Simulation summary

Crystal; System; Theory; Remark; Isotropic ²⁷Al hyperfine coupling a [MHz]; Axial ²⁷Al hyperfine coupling b (A∥ = a + 2b) [MHz]
alpha-Al2O3; Rh(Al) center, charge -3, spin 1/2, about C1 symmetry, nucleus: Al with 6 O at 1.77 to 2.04 Å, 3.02 Å from the atom with the most spin; PBEsol on HSE06 geometries; "this charge is never the stable one; the isotropic part lacks core polarization"; 7.99; 0.81